Compound	System	Functional	Remark	Result
a bilayer of GaSe-type GaInSe2 (Se-Ga-In-Se from the bottom) on SnSe2 in AbC CaaC stacking	sites lettered from the bottom, anions in capitals, strained to a common lattice	rev-vdW-DF2	not checked against measurements; sensitive to the choice of valence shells	energy relative to AbC AbbA stacking 92.32 meV per unit cell; interlayer spacing between the facing atomic planes 3.810 Å
bilayer of GaSe-type Ga2SeTe (Se-Ga-Ga-Te from the bottom) on SnSe2 in AbC BccB stacking	sites lettered from the bottom, anions in capitals, strained to a common lattice	DFT (LDA)	not checked against measurements; rough, as the gap is nearly or fully closed	energy relative to AbC AbbA stacking 13.97 meV per unit cell; interlayer spacing between the facing atomic planes 2.964 Å; electrostatic potential step (vacuum above minus below) 573.3 mV; interlayer shear mode of rigid layers 14.7 cm-1; interlayer breathing mode of rigid layers 27.2 cm-1
a parallel bilayer of GaSe-type AlSe on PtSe2 in AbC CaaC stacking	sites lettered from the bottom, anions in capitals, strained to a common lattice	optB86b-vdW	not checked against measurements; sensitive to the choice of valence shells	energy relative to AbC AbbA stacking 76.71 meV per unit cell; interlayer spacing between the facing atomic planes 3.778 Å
parallel bilayer of GaSe-type InS on SnSe2 in AbC CaaC stacking	sites lettered from the bottom, anions in capitals, strained to a common lattice	rev-vdW-DF2	not checked against measurements; sensitive to the choice of valence shells	energy relative to AbC AbbA stacking 88.30 meV per unit cell; interlayer spacing between the facing atomic planes 3.723 Å
parallel bilayer of GaSe-type AlS on HfS2 with its upper layer shifted 5/6 of the cell's long diagonal from AbC CaaC stacking	sites lettered from the bottom, anions in capitals, strained to a common lattice, AbC AbbA is at 1/3	r2SCAN+rVV10	not checked against measurements	energy relative to AbC AbbA stacking 41.58 meV per unit cell; interlayer spacing between the facing atomic planes 3.482 Å; electrostatic potential step (vacuum above minus below) 84.1 mV